Calculated properties

Within binary-encounter-Bethe (BEB) theory on G0W0 levels//ωB97X-D3(BJ), gaseous Hf(NEt2)3 (name: tris(diethylamido)hafnium) (remark: not checked against measurements) is found to have a maximum total electron-impact ionization cross section of 50.2 Å² and an incident electron energy at maximum ionization cross section of 70 eV.
Within r2SCAN, Nᵢ-Sn_Hf in monoclinic HfO₂ (defect charge of +1) (remark: such values missed their lab check, which had only other elements) is found to have a Hf 4f initial-state CLS (binding-energy scale, perfect-crystal reference) of one atom at a distance of 2.5 Å from the defect centre of 0.17 eV, a Hf 4f initial-state CLS (binding-energy scale, perfect-crystal reference) of one atom at a distance of 2.9 Å from the defect centre of 0.22 eV and a Hf 4f initial-state CLS (binding-energy scale, perfect-crystal reference) of one atom at a distance of 4.5 Å from the defect centre of 0.38 eV.
The ligand transfer O* + SF4 → O-SF3* + F*, which hands F to a top La atom (originally bonded to 6 O) on La₂O₃(0001) (hexagonal, bare surface) (1.20 nm² supercell) was studied in r2SCAN+rVV10, where its ZPE correction to Ea (from the adsorbed state) equals 0.00 eV, its ZPE correction to ETS (referenced to separated reactants) equals 0.00 eV, its ZPVE correction to the adsorption energy before reaction equals 0.01 eV and its ΔE_ZPE for the reaction, from isolated reactants to product equals 0.02 eV.
Within HSE06 on r2SCAN geometries, an O atom (bonded to 2 In and 2 Zn; to 2 In and 3 Zn without the defect; 2.81 Å from the defect) at an O vacancy holding two H (charge 0; as two H on metals; the missing O was bonded to 1 In and 2 Zn; nearest metals Zn at 1.9 Å, In at 2.1 Å, Zn at 2.1 Å, Zn at 2.8 Å and Zn at 3.0 Å) in amorphous multicomponent oxide with In, Ga and Zn cations in a mole ratio of 5:1:6 (remark: such values missed their lab check; a learned potential made the glass; includes a lasting rearrangement of the glass) is found to have a ¹⁷O quadrupolar coupling constant C_Q of 2.62 MHz.
V_O-V_O in α-quartz SiO₂ [P3₂21] (net spin moment: 1 μB for charge +1, 0 μB for charge 0, metastable defect configuration for charge 0) was studied in HSE06 (remark: one charge is never the lowest (negative U); such values missed their lab check), where its reorganization energy in charge state +1, from the optimized geometry of charge state 0 equals 1.31 eV, its Huang–Rhys S of the final charge state +1 after a vertical transition at the geometry of charge state 0 equals 29, its effective vibrational energy ħΩ of the charge +1 state along the +1/0 configuration coordinate equals 37 meV, its reorganization energy in charge state 0, from the optimized geometry of charge state +1 equals 1.33 eV, its Huang–Rhys S of the final charge state 0 after a vertical transition at the geometry of charge state +1 equals 27 and its effective vibrational energy ħΩ of the charge 0 state along the +1/0 configuration coordinate equals 42 meV.
polar orthorhombic (Pca21) Hf₀.₇₅Zr₀.₂₅O₂ with Y on 12.5% of the cation sites and compensating vacancies on 3.12% of the O sites (cell relaxed to zero stress, single Hf₂₁Zr₇Y₄O₆₂ SQS, lowest-energy polarization inversion path found with no imposed uniformity, 32 f.u.) was studied in HSE06 on r2SCAN+rVV10 geometries (remark: not checked against measurements; its saddle is one of uniform reversal), where its ferroelectric switching barrier equals 30.6 meV per formula unit.
Within ωB97X-D3(BJ), the pre-reactive complex for the protonolysis reaction ScCl₃ + HBr → ScBrCl₂ + HCl in the gas phase (S = 0) is found to have a length of the Sc–Cl bond that is cleaved in the reaction of 2.30 Å, a Sc-Cl Mayer bond order (bond broken by the reaction) of 1.01, a length of the H–Br bond that is cleaved in the reaction of 1.43 Å, a H-Br Mayer bond order (bond broken by the reaction) of 0.94, a separation of the scandium and bromine atoms between which the reaction forms a bond of 2.77 Å and a Mayer bond order (MBO) of the Sc–Br bond created during the reaction of 0.37.
the reaction CH2C(C)C(CH3)CO* + O* → CHC(C)C(CH3)CO* + OH* on Ru(10-15) was studied in harmonic transition-state theory on rev-vdW-DF2 (remark: this method missed its lab check on barriers; the barrier may be far too high, as the path may not begin at the reactant's lowest pose), where its log10 of the forward reaction rate per site in s⁻¹ at unit coverages and 200 °C equals -6.2, its log10 of the forward reaction rate per site in s⁻¹ at unit coverages and 300 °C equals -2.9, its log10 of the forward reaction rate per site in s⁻¹ at unit coverages and 400 °C equals -0.5 and its log10 of the backward rate constant in site⁻¹ s⁻¹ at 300 °C and unit coverages equals 1.0.